Compound	Space group	Case	Method	Isotropic surface stress f (tensile positive) [N/m]
hexagonal close-packed elemental ruthenium(10-10) surface	-	outermost layer Ru, subsurface Ru	DFT-r2SCAN	2.8
orthorhombic ZrNbP (zirconium niobium phosphide)	Pnma	(210) surface plane, outermost layer P, subsurface Zr	DFT-r2SCAN	2.0
Au2Al2Sn	P63/mmc	(10-10) surface, ending in half a plane of Sn over AuAl	DFT-r2SCAN	-1.0
monoclinic BaPt2Si2 (barium platinum silicide)	C2/c	(31-3) surface plane, outermost layer BaPt2Si, subsurface 2 Si	DFT-r2SCAN	0.4
LaAu3In4	P4/mmm	(001) surface, ending in half a plane of Au over 2 In	DFT-r2SCAN	0.2
C2/c iron(II) metasilicate clinopyroxene(110) surface	-	outermost layer O, subsurface Fe	r²SCAN+U	1.6
tetragonal strontium tungsten oxide(001) surface	-	outermost layer 2 O, subsurface SrW	DFT-r2SCAN	0.9
tetragonal ZnNi2O4 (zinc nickel oxide)	I41/a	(110) surface plane, outermost layer a half-occupied layer of Zn, subsurface O	DFT-r2SCAN	1.3
monoclinic Mg4W2O9 (magnesium tungsten oxide)	C2/c	(100) surface plane, outermost layer Mg2O, subsurface 2 O and W2O2	r²SCAN+U	-1.5
rhombohedral Sc-Ag-Ga-Al compound Sc4AgGaAl2(0001) surface	R-3m	outermost layer a half-occupied layer of Ag, subsurface Sc	DFT-r2SCAN	1.2
trigonal BaLaZn2Ge2 (barium lanthanum zinc germanide)	P-3m1	(0001) surface plane, outermost layer a half-occupied layer of Ba, subsurface ZnGe	DFT-r2SCAN	0.4
tetragonal Ta-Fe compound Ta8Fe(100) surface	I4/mmm	outermost layer 3 Ta, subsurface Ta2Fe	DFT-r2SCAN	2.6
Ba4CoNbO8	Cmmm	(010) surface, ending in O over Ba2O	r²SCAN+U	1.3
tetragonal Zr-Co-In compound Zr2Co2In(201) surface	P4/mbm	outermost layer Co, subsurface Zr	DFT-r2SCAN	1.6
orthorhombic Fe2SrOS2(031) surface	Pmmn	outermost layer a half-occupied layer of O, subsurface 2 S	DFT-r2SCAN	0.2
monoclinic Rh7Bi4S4 (rhodium bismuth sulfide)	C2/m	(20-1) surface plane, outermost layer a half-occupied layer of Rh, subsurface Bi	DFT-r2SCAN	2.5